First-principles data

PBE gives orthorhombic Fe2PtPd (space group Pmmm) a total magnetic moment per atom of 1.64 μB per atom.
SevenNet-0 (machine-learned potential) predicts that orthorhombic Ba3ZrTi2O9 (space group Pmm2) (ε_biax = +3.6% in the (001) plane, all other strains zero) has a strain energy of 36.90 meV/atom and an average in-plane stress (tensile positive) of 10.61 GPa.